{"formula": "hexagonal SrCaGa2Sn2", "sg": "P6_3/mmc", "xc": "r²SCAN", "Ga 4s orbital occupancy per atom": 1.3, "gallium 4s band centre (filled states only, Fermi level at zero) [eV]": -6.65, "Ga 4p orbital occupancy per atom": 2.4, "gallium 4p band centre (filled states only, Fermi level at zero) [eV]": -2.99, "Sn 5s orbital occupancy per atom": 1.4, "tin 5s band centre (filled states only, Fermi level at zero) [eV]": -7.75}
{"formula": "rhombohedral Bi2CdZrO6", "sg": "R3", "xc": "r²SCAN shifted to the HSE06 gap + spin-orbit coupling", "direct absorption edge (α = 1 μm⁻¹) [eV]": 3.79, "theoretical onset energy in excess of the band gap Eg [eV]": 0.11, "direct absorption edge (α = 10 μm⁻¹) [eV]": 3.86, "589 nm absorption coefficient due to k-conserving transitions [per μm]": 0.00, "photovoltaic efficiency limit of a 0.5 μm film from direct optical transitions [%]": 0.3}